When the (110) facet of SrRh2SiGe (P4/nmm) (8.5 Å film) is calculated with optB86b-vdW, the density of electronic states g(E) within roughly 0.2 eV on either side of the Fermi level is 0.511 states/eV per atom.
When the (001) surface of RhCo3Ni2Al6 (C2/m) (6.1 Å film) is calculated with r2SCAN, the density of electronic states g(E) within roughly 0.2 eV on either side of the Fermi level is 0.407 states/eV per atom, the spin polarisation in the vicinity of the Fermi level is 1.89 % and the largest atomic spin magnetic moment is 1.216 μB.
When the (110) facet of Mg2Sc2Pd (I4/mmm) (6.9 Å film) is calculated with optB88-vdW (remark: doubtful), the density of electronic states g(E) within roughly 0.2 eV on either side of the Fermi level is 0.927 states/eV per atom.
We ran PBEsol on the (100) facet of Rh6CoPt2 (C2/m) (10.8 Å film) and found that its density of electronic states g(E) within roughly 0.2 eV on either side of the Fermi level is 1.617 states/eV per atom, its spin polarisation in the vicinity of the Fermi level is -2.81 % and its largest atomic spin magnetic moment is 1.854 μB.
We ran r2SCAN on the (10-10) facet of Sc6AgTe2 (P-62m) (20.2 Å film) and found that its density of electronic states g(E) within roughly 0.2 eV on either side of the Fermi level is 1.117 states/eV per atom.
We ran HSE06 on the (100) surface of NbV6Mo2 (C2/m) (9.1 Å film) and found that its density of electronic states g(E) within roughly 0.2 eV on either side of the Fermi level is 0.781 states/eV per atom.
We ran TM on a (100) thin film of Ta3WMo2 (about 9 Å thick (on the ordered crystal's own axes)) and found that its density of electronic states g(E) within roughly 0.2 eV on either side of the Fermi level is 0.850 states/eV per atom.
We ran r2SCAN on the (100) facet of LaNi2Si2 (P4/nmm) (4.0 Å film) and found that its density of electronic states g(E) within roughly 0.2 eV on either side of the Fermi level is 0.617 states/eV per atom.